First-principles data

According to DFT (PBEsol), InGa6P3NSb3 (Cm) has a ΔHf of -0.13 eV atom⁻¹.
At the MACE-MPA-0 (machine-learned potential) level, Li2PbO3 (C2/c) shows a ΔHf of -1.58 eV atom⁻¹.
At the DFT (PBEsol) level, LaCoC (P21/c) shows a ΔHf of -0.29 eV atom⁻¹.
At the HSE06 hybrid DFT level, RbTlIn2ICl3 (Pm) shows a ΔHf of -1.11 eV atom⁻¹.
According to PET-OMAD-S (machine-learned potential), Pd2Au12AlIn (Cmmm) has a ΔHf of -0.18 eV atom⁻¹.
According to r2SCAN+D3(BJ)-ATM, Au5Cu (Cmmm) has a ΔHf of -0.01 eV atom⁻¹.
At the SevenNet-0 (machine-learned potential) level, LiCu4Zn4 (I4/mmm) shows a ΔHf of -0.10 eV atom⁻¹.
According to SevenNet-0 (machine-learned potential), Zr4InC2S (P-6m2) has a ΔHf of -1.03 eV atom⁻¹.
At the r2SCAN meta-GGA level, Sr5Ca2 (C2/m) shows a ΔHf of 0.01 eV atom⁻¹.
According to r2SCAN meta-GGA, Cu2HgGeS2Te2 (Fmm2) has a ΔHf of -0.22 eV atom⁻¹.
At the r2SCAN meta-GGA level, Pt2AgZn2 (P4/mbm) shows a ΔHf of -0.42 eV atom⁻¹.
At the TM level, Cs2ZnCl4F (P4/mmm) (remark: doubtful: it includes the strain energy of another functional's geometry) shows a ΔHf of -1.64 eV atom⁻¹.
According to HSE06 hybrid DFT, HfZrO4 (P4/nbm) has a ΔHf of -3.57 eV atom⁻¹.
At the r2SCAN+D3(BJ)-ATM level, BaAgBiS3 (P21/m) shows a ΔHf of -1.11 eV atom⁻¹.
According to BEEF-vdW, BaSrZnSeO6 (F-43m) has a ΔHf of -1.79 eV atom⁻¹.
At the SevenNet-l3i5 (machine-learned potential) level, Sr5AgZn4 (P4/mmm) shows a ΔHf of -0.21 eV atom⁻¹.
At the r2SCAN+D3(BJ) level, an atomically thin sheet of In2Ga2Se5Te (Cm) (1 layer) shows a ΔHf of -0.53 eV atom⁻¹.
At the SevenNet-0 (machine-learned potential) level, PtBiSb (P213) shows a ΔHf of -0.36 eV atom⁻¹.
According to r2SCAN meta-GGA, In3AsS2 (Immm) has a ΔHf of -0.50 eV atom⁻¹.
According to r2SCAN meta-GGA, SnCoGe (F-43m) has a ΔHf of 0.06 eV atom⁻¹.
At the DFT (PBEsol) level, MgCdZn2S4 (P3m1) shows a ΔHf of -0.89 eV atom⁻¹.
At the DFT-LDA level, V5Sn (Cmmm) (remark: doubtful: it includes the strain energy of another functional's geometry) shows a ΔHf of -0.02 eV atom⁻¹.
According to DFT (PBEsol), Y2Sc2Ag7Hg (P1) has a ΔHf of -0.36 eV atom⁻¹.
According to PET-OMat-S (machine-learned potential), Ti2CoIn (C2/m) has a ΔHf of -0.29 eV atom⁻¹.